Simulation summary

crystal  space group  method  result
MgAl7  Fm-3m, No. 225  r²SCAN  hyperbolic window width ΔE 0.00 eV; chroma C* 2; L* value 95; red–green coordinate a* -1; CIE b* 0.0; lowest of the three principal plasma energies 10.03 eV
Ag2HgGeO4  Fmm2, No. 42  r²SCAN  hyperbolic window width ΔE 0.00 eV; chroma C* 1; L* value 45; red–green coordinate a* 1; CIE b* -1; planar-surface α_s 84 %
Sc3S2  R-3m, No. 166  r2SCAN+rVV10  hyperbolic window width ΔE 0.00 eV; chroma C* 19; L* value 76; red–green coordinate a* 3; CIE b* 19; lowest of the three principal plasma energies 2.61 eV
MgPd2Sn2  P-3m1, No. 164  r²SCAN  hyperbolic window width ΔE 0.00 eV; chroma C* 4; L* value 79; red–green coordinate a* -2; CIE b* -4; lowest of the three principal plasma energies 4.30 eV
Nb6Ni16Si7 G phase  -  r²SCAN  hyperbolic window width ΔE 0.00 eV; chroma C* 2; L* value 80; red–green coordinate a* 1; CIE b* 2; lowest of the three principal plasma energies 1.78 eV
SrZnSn  P63/mmc, No. 194  r²SCAN  hyperbolic window width ΔE 0.00 eV; chroma C* 15; L* value 78; red–green coordinate a* -1; CIE b* 15; planar-surface α_s 50 %
tetragonal Mo5Si3  I4/mcm  r2SCAN+rVV10  hyperbolic window width ΔE 0.00 eV; chroma C* 4; L* value 78; red–green coordinate a* 2; CIE b* -3; lowest of the three principal plasma energies 3.30 eV
Mg4AuHg  Pmc21, No. 26  r²SCAN  hyperbolic window width ΔE 0.00 eV; chroma C* 1.4; L* value 90; red–green coordinate a* 0.00; CIE b* 1; lowest of the three principal plasma energies 5.65 eV